D0a MoNi3, r2SCAN structure, axes a < c < b
functional: r²SCAN + SOC + Boltzmann transport with a constant mean free path
remark: the same calculation in r2SCAN missed its lab check; a component's sign depends on the scattering that is assumed; so anisotropic that a polycrystal's value can lie far from the mean
ordinary weak-field Hall coefficient at 295 K (negative if electron-like) (field along a): 0.349 ×10⁻¹⁰ m³/C
ordinary weak-field Hall coefficient at 295 K (negative if electron-like) (field along b): 1.86 ×10⁻¹⁰ m³/C
ordinary weak-field Hall coefficient at 295 K (negative if electron-like) (field along c): -0.225 ×10⁻¹⁰ m³/C
ordinary weak-field Hall coefficient at 295 K (negative if electron-like) (averaged over directions): 0.660 ×10⁻¹⁰ m³/C

dissociative electron capture by gaseous PHF to give PH + F⁻
functional: r²SCAN-D4//ωB97X-D3(BJ)
remark: not checked against measurements
thermochemical threshold energy at 0 K: 1.39 eV

(2×1) Si0.5Ge0.5(100) with one fluorine atom chemisorbed on each atom of the surface dimers, etch step H(g) → H (on the site's neighbour Si), with the surface's Ge-Si parted (the first reaction of H• near the Si-Si back bond of (*GeF)(*Si)2SiF), at a site with one Si that starts bonded to Si at 2.35, Ge at 2.40, Ge at 2.40 and Ge at 2.40 Å, 1.22 nm² cell
functional: r²SCAN+rVV10
remark: one random arrangement of the alloy
zero-point correction to the reaction energy (from the separated reactants to the product): 0.18 eV

amorphous SiO2 with 4.1 OH per 100 Å² of surface, reaction [C4H10O3P]* + Mo(CO)6 → [C4H10O3P]Mo(CO)5* + CO at a full inhibitor layer of butylphosphonic acid (bound by BuPO3H2 + OH* → PC4H10O3* + H2O; 3.4 per nm²), less one molecule per cell,, 1.45 nm² cell, gas at 10 Pa
functional: transition-state theory on r²SCAN+rVV10
remark: not checked against measurements; one patch of a glass that a learned potential made; the separated products may be too high; the slab has a lower form; with estimated vibrations
Arrhenius activation energy of desorption of the gaseous product (250 °C): 0.08 eV
log10 of the prefactor of desorption of the gaseous product in s⁻¹ (250 °C): 13.5
log10 of the rate constant of desorption of the gaseous product in s⁻¹ (250 °C): 12.8

otherwise H-terminated Ge(110), gain peak (mostly the antisymmetric deformation of CH3 bonded to Si) in the infrared difference spectrum (after less before, reacting groups only, field normal to the surface, 20 cm-1 line width) of the step SiH3CH3(g) → SiH2CH3* + H* (at two bonded surface atoms (bare Ge and bare Ge)), 1.4 nm² cell
functional: r²SCAN+rVV10
remark: the product may have lower forms
harmonic wavenumber: 1439 cm-1

pentatitanium trisilicide (#193), solute Al atoms, rich limits set by the pure elements or spontaneous vacancies, ignoring other compounds
functional: r2SCAN
remark: this method missed its lab check
equilibrium activation energy of diffusion by Ti vacancies, from its most stable site (Ti-rich): 7.37 eV
equilibrium activation energy of diffusion by Ti vacancies, from its most stable site (Si-rich): 4.03 eV

amorphous InGaZnO4 (cooled at 3 K/ps), O atom (neighbours Ga at 2.00 Å (which has 5 O), Zn at 2.00 Å (4 O), Zn at 2.06 Å (4 O), In at 2.36 Å (6 O)), defect-free, quenched sample 3, 1 eV broadening, energy scale calibrated to ZnO's measured peak
functional: LAK with a full core hole on r²SCAN geometries
remark: such values missed their lab check; a learned potential made the glass
onset of the O K-edge absorption (where the cross-section reaches 0.25 Mb): 531.96 eV
centroid of the O K-edge absorption (over 528 to 548 eV): 538.24 eV
peak energy of the O K-edge absorption (1st of 3 peaks): 533.5 eV
peak energy of the O K-edge absorption (2nd of 3 peaks): 537.0 eV
peak energy of the O K-edge absorption (3rd of 3 peaks): 539.0 eV

amorphous 1:3:6 indium-gallium-zinc oxide, Ga atom (neighbours O at 1.81, 1.81 and 1.81 Å; nearest metal Ga at 2.73 Å; 1.76 Å from the defect) at an O vacancy (charge +1; the missing O was bonded to 2 Ga and 1 Zn; nearest metals Ga at 1.6 Å, Ga at 1.8 Å, Zn at 2.5 Å, Ga at 3.4 Å and Zn at 3.5 Å)
functional: HSE06 on r²SCAN geometries
remark: a learned potential made the glass; this form is never the stable one in HSE06
net s spin on the atom (in its PAW sphere): 0.031 electrons
net p spin on the atom (in its PAW sphere): 0.081 electrons
net d spin on the atom (in its PAW sphere): 0.017 electrons